DFT results

* beryllium mercury sulfide BeHgS2 in R3m, #160, (11-20) surface, d_slab = 3.7 Å: MACE-MPA-0 (machine-learned potential) surface energy 0.09 J/m²
* chalcopyrite GaCuSe2 (1 1 0) surface, d_slab = 7.9 Å: SevenNet-0+D3(BJ) (machine-learned potential) surface energy 0.58 J/m²
* Ti2Si in P63/mmc, (10-10) surface, 7.6 Å film: GGA-PBEsol surface energy 2.56 J/m²
* Mo-Ru-Al compound MoRu6Al5 in Immm, #71, (0 0 1) surface, d_slab = 12.7 Å: HISS (remark: doubtful: it includes the strain energy of another functional's geometry) surface energy 2.61 J/m²
* potassium palladium telluride K2PdTe2 in Immm, #71, (1 0 0) surface, d_slab = 12.0 Å: PET-OMat-S (machine-learned potential) surface energy 0.51 J/m²
* Sc2InAlN4 in P4mm, (110) surface, 4.5 Å film: PET-OMat-S (machine-learned potential) surface energy 0.84 J/m²
* Ba-Sr-Pd compound Ba3Sr2Pd in Immm, #71, (0 1 0) surface, d_slab = 9.3 Å: GGA-PBEsol surface energy 0.37 J/m²
* lithium copper oxide Li5CuO4 in P-1, #2, (1 0 0) surface, d_slab = 6.6 Å: r2SCAN meta-GGA surface energy 0.66 J/m²